When Fe5NiPt6 intermetallic (Cmmm) is calculated with r²SCAN, the Fe 3d electron count per atom (filled states) is 6.5, the mean energy of the filled iron 3d states measured from the Fermi level is -3.58 eV, the Ni 3d electron count per atom (filled states) is 8.8, the mean energy of the filled nickel 3d states measured from the Fermi level is -2.02 eV, the Pt 5d electron count per atom (filled states) is 9.0 and the mean energy of the filled platinum 5d states measured from the Fermi level is -3.88 eV. We ran r²SCAN on HfZr3Pd4 (Pm) and found that its Hf 5d electron count per atom (filled states) is 2.9, its mean energy of the filled hafnium 5d states measured from the Fermi level is -2.52 eV, its Zr 4d electron count per atom (filled states) is 2.9, its mean energy of the filled zirconium 4d states measured from the Fermi level is -2.34 eV, its Pd 4d electron count per atom (filled states) is 9.1 and its mean energy of the filled palladium 4d states measured from the Fermi level is -4.10 eV. We ran r2SCAN+rVV10 on C8H9N3O2 (P-1) and found that its N 2p electron count per atom (filled states) is 3.5 and its occupied N 2p band center relative to the valence band maximum is -4.96 eV. When Hf2FeAs2 (P63/mmc) is calculated with r²SCAN, the Hf 5d electron count per atom (filled states) is 3.2, the mean energy of the filled hafnium 5d states measured from the Fermi level is -3.15 eV, the Fe 3d electron count per atom (filled states) is 7.0, the mean energy of the filled iron 3d states measured from the Fermi level is -1.89 eV, the As 4s electron count per atom (filled states) is 1.5 and the mean energy of the filled arsenic 4s states measured from the Fermi level is -12.32 eV.